TlInF6 (thallium indium fluoride) in R-3, at the lattice parameters of BiInF6 / PET-MAD-S 1.6 (machine-learned potential) / elastic constant C44: 30.59 GPa / Poisson's ratio (Hill average): 0.070 / longitudinal speed of sound in a polycrystal: 2.792 km/s / transverse speed of sound in a polycrystal: 1.899 km/s / elastic Debye temperature: 243.1 K
LiCu2InTiSe4 in P-42m / vdW-DF-cx (remark: doubtful: it includes the strain energy of another functional's geometry) / formation energy: -0.6 eV per atom
TaNb2Cr2N5 (tantalum niobium chromium nitride) in Imm2, at p = 15 GPa / r²SCAN / density of states within about 0.2 eV of the Fermi level: 0.382 states/eV per atom / spin polarisation near the Fermi level: -0.65 % / largest spin moment on one atom: 2.444 μB
C10H10Fe in P21/c, at 3 GPa / r2SCAN+D3(BJ) / lattice constant a: 5.359 Å / lattice constant b: 7.690 Å / lattice constant c: 9.292 Å / density: 1.934 g/cm³ / mean distance to the nearest neighbour: 1.121 Å / shortest distance from Fe to its first shell of neighbours: 2.019 Å
intermetallic NbWCo4 in F-43m / vdW-DF2 / volume: 13 Å³ per atom
intermetallic Co5Ni in Cmmm, uniaxial [100] strain of +0.8% / HSEsol / density of states within about 0.2 eV of the Fermi level: 0.331 states/eV per atom / spin polarisation near the Fermi level: -43.32 % / largest spin moment on one atom: 2.080 μB / energy relative to the unstrained cell: 0.187 meV/atom / uniaxial stress, positive in tension: 0.875 GPa
SrCaY4O8 (strontium calcium yttrium oxide) in F-43m / PBEsol / hole mass (harmonic mean over directions): 1.555 m_e / shear modulus (Hill average): 44.12 GPa / Young's modulus (Hill average): 117.8 GPa / elastic constant C11: 157.7 GPa / elastic constant C12: 99.17 GPa
ZrFe2In in P4/mmm / HSE06 / magnetic moment: 0.9 μB per atom
KAgC2 in P42/mmc / PET-OMAD-S (machine-learned potential) / bulk modulus: 28 GPa
intermetallic MgTaCu4 in F-43m, under biaxial strain of +0.75% in the (001) plane / EAM (force field) / energy relative to the unstrained cell: 0.541 meV/atom / mean in-plane stress, positive in tension: 0.796 GPa
BaAl2ZrO6 (barium aluminum zirconium oxide) in R32, at p = 3 GPa / r²SCAN / lattice constant a: 5.318 Å / lattice constant c: 13.05 Å / density: 5.900 g/cm³ / mean distance to the nearest neighbour: 1.985 Å / shortest distance from Al to its first shell of neighbours: 1.859 Å / longest distance from Al to its first shell of neighbours: 2.000 Å
MgHg3STe3 in Pmm2 / PBEsol / volume: 31 Å³ per atom
intermetallic EuPt in P63/mmc / r²SCAN / bulk modulus: 75 GPa
CdZn4Se3Te2 in Cm, under biaxial strain of -0.8% in the (001) plane / HSE06 / lattice constant a: 13.83 Å / lattice constant b: 4.172 Å / lattice constant c: 10.39 Å / density: 5.482 g/cm³ / mean distance to the nearest neighbour: 2.525 Å / shortest distance from Se to its first shell of neighbours: 2.471 Å
Pd8Ge (palladium germanide) in I4/mmm / PET-MAD-S 1.6 (machine-learned potential) / formation energy: -0.2 eV per atom
PtPd5As in P4/mmm / TM / formation energy: -0.2 eV per atom